Compound & Symmetry & experiment & Method & Result \\
\hline
BiZnReO7 & P-3 & - & r²SCAN+rVV10 & crystal density 6.66 g cm⁻³; energy above the lowest-energy combination of other phases 96 meV atom⁻¹; E$_{coh}$ 4.62 eV/atom \\
LuGe$_7$Te$_2$ & P$\bar{3}$m1 & - & r2SCAN meta-GGA & crystal density 5.92 g cm⁻³; energy above the lowest-energy combination of other phases 57 meV atom⁻¹; E$_{coh}$ 3.94 eV/atom; density of states at the Fermi energy 0.08 per eV per atom \\
Sn$_2$Ta$_2$O$_7$ & P2/c & Sn2Ta2O7 (sukulaite, Fd-3m): density = 8.33 g/cm³ (synthetic) & r2SCAN meta-GGA & crystal density 6.89 g cm⁻³; energy above the lowest-energy combination of other phases 34 meV atom⁻¹; E$_{coh}$ 6.31 eV/atom \\
K2SnS3 & P-1 & - & r²SCAN+rVV10 & crystal density 2.78 g cm⁻³; energy above the lowest-energy combination of other phases -5 meV atom⁻¹; E$_{coh}$ 3.53 eV/atom \\
ZnAl31As31Po & Cm & - & r²SCANh & crystal density 3.87 g cm⁻³; energy above the lowest-energy combination of other phases 17 meV atom⁻¹ \\
CrRuB8 & P21/c & - & r2SCAN meta-GGA & crystal density 5.10 g cm⁻³; energy above the lowest-energy combination of other phases 71 meV atom⁻¹; E$_{coh}$ 6.09 eV/atom; density of states at the Fermi energy 0.12 per eV per atom \\
Hf12Si13 & P2/m & - & r2SCAN meta-GGA & crystal density 9.76 g cm⁻³; energy above the lowest-energy combination of other phases 43 meV atom⁻¹; E$_{coh}$ 6.26 eV/atom; density of states at the Fermi energy 0.25 per eV per atom \\
K$_2$MoO$_4$ & Fd$\bar{3}$m & K2MoO4 (monoclinic, C2/m): density = 3.105 g/cm³ (X-ray powder diffraction) & r²SCAN+U+rVV10 & crystal density 3.30 g cm⁻³; energy above the lowest-energy combination of other phases 35 meV atom⁻¹ \\
Pb2Ta2O7 & C2 & - & r²SCAN+rVV10 & crystal density 9.88 g cm⁻³; E$_{coh}$ 6.42 eV/atom \\
Y2Bi4O8Te & I4/mmm & - & r²SCAN+rVV10 & crystal density 7.38 g cm⁻³; energy above the lowest-energy combination of other phases 0 meV atom⁻¹; E$_{coh}$ 5.05 eV/atom \\
Ru$_2$Al$_2$Ge & I4/mmm & - & r2SCAN meta-GGA & crystal density 7.98 g cm⁻³; energy above the lowest-energy combination of other phases 113 meV atom⁻¹; E$_{coh}$ 5.24 eV/atom; density of states at the Fermi energy 0.11 per eV per atom \\
Sc$_{12}$Co$_6$Sb & Im$\bar{3}$ & - & r2SCAN meta-GGA & crystal density 4.65 g cm⁻³; energy above the lowest-energy combination of other phases 42 meV atom⁻¹; E$_{coh}$ 4.46 eV/atom; density of states at the Fermi energy 0.50 per eV per atom \\